Compound; Space group; Case; Functional; Result; observed
ordered Sn0.25Ge0.25Si0.5O2; #65; -; DFT-PBE; "calculated largest Eg near the Fermi energy 2.171 eV; calculated HOMO-LUMO energy gap ΔEHL 2.171 eV"; -
D019 WCo3(0001); #194; 4.0 Å thick film; DFT-PBEsol; work function Φ 5.14 eV; -
CuAgCl2; P-4m2; -; PET-OMAD-S (machine-learned potential); mean atomic volume 21.5 Å³/atom; -
ZrO2; #62; point defect Hf_{Zr}, 1/8 substitution; DFT-PBE; "calculated largest Eg near the Fermi energy 4.263 eV; calculated HOMO-LUMO energy gap ΔEHL 4.263 eV"; undoped ZrO2 (phase not stated): band gap = 5.8 eV (indirect)